First-principles data

[DFT (r2SCAN)] Be2BaS3 [#63]: E_hull (compound itself excluded from the hull) = 14 meV per atom
[r2SCAN+rVV10] LiLaSb2 [P4/nmm]: E_hull (compound itself excluded from the hull) = -30 meV per atom, density of states at the Fermi energy = 0.20 per eV per atom